Simulation summary

| Crystal | Space group | System | Theory | Remark | Result |
|---|---|---|---|---|---|
| zinc-blende GaP | - | Te–vacancy defect pair (Te$_{P}$–V$_{Ga}$), charge -1, spin 1/2, about Cs symmetry, nucleus: Te with 3 Ga at 2.60 to 2.63 Å, part of the defect, 3.59 Å from the atom with the most spin | PBEsol on HSE06 geometries | - | net spin on the atom (in its Voronoi cell) 0.015 electrons |
| monoclinic HfO$_{2}$ | P2$_{1}$/c, #14 | Y–Cu defect pair (Y$_{Hf}$–Cu$_{i}$), charge -1, spin 1/2, about C1 symmetry, nucleus: Y with 7 O at 2.17 to 2.33 Å, part of the defect, 3.39 Å from the atom with the most spin | r²SCAN on HSE06 geometries | this charge is never the stable one | net spin on the atom (in its Voronoi cell) 0.000 electrons |
| c-Si | - | Se–Zn defect pair (Se$_{Si}$–Zn$_{Si}$), charge +1, spin 1/2, about Cs symmetry, nucleus: Si with 4 Si at 2.35 to 2.36 Å, 3.8 Å from the atom with the most spin, mean of 2 alike, the lower in isotropic coupling's size of 2 such | PBEsol on HSE06 geometries | probably depends on the cell's size | net spin on the atom (in its Voronoi cell) 0.012 electrons |
| 4H-SiC | P6$_{3}$mc, #186 | defect pair of vanadium on the Si site and H at an interstitial site, 4H polytype, charge +1, spin 1/2, on the quasi-cubic site of Si, about C1 symmetry, nucleus: Si with 4 C at 1.85 to 1.95 Å and 1 V at 2.62 Å, 2.62 Å from the atom with the most spin | HSE06 | - | net spin on the atom (in its Voronoi cell) 0.015 electrons; net s spin on the atom (in its PAW sphere) 0.003 electrons; net p spin on the atom (in its PAW sphere) -0.001 electrons; net d spin on the atom (in its PAW sphere) 0.008 electrons |